First-principles data

Crystal	System	Functional	Remark	Bader charge of the reacting Si atom at the transition state [e]	Bader charge of the reacting H atom at the transition state [e]	Bader charge of the reacting N atom at the transition state [e]
α-cristobalite SiO₂(101) with a single-silanol density of 4.9 nm⁻²	reaction O-SiH2(NHtBu)* + NH2 → O-SiH(NHtBu)* + NH3 (hydrogen abstraction by a radical; following O-H* + SiH2(NHtBu)2 → O-SiH2(NHtBu)* + tBuNH2; the grafted Si is bonded to one O of the surface), A_cell = 1.63 nm²	r²SCAN+rVV10	charges from the smooth valence density	2.79	-0.45	-0.93